Simulation summary

With r2SCAN ΔSCF on r2SCAN+rVV10 geometries, we obtain for a surface Ga atom (bonded to 3 As, and to N of the adsorbate; 0.2 Å below the adsorbate-free surface's top heavy atom; one of 2 alike) beside intact adsorbed Zr(NMe2)4 on clean GaAs(110) (coverage 0.74 per nm²) (remark: its lab check passed, but had no case like this) a Ga 2p3/2 CLS relative to the substrate component of -0.01 eV, an initial-state component of the Ga 2p3/2 binding energy shift with respect to the substrate line of -0.26 eV and a final-state relaxation term in BE(Ga 2p3/2) − BE(substrate Ga 2p3/2) of 0.25 eV.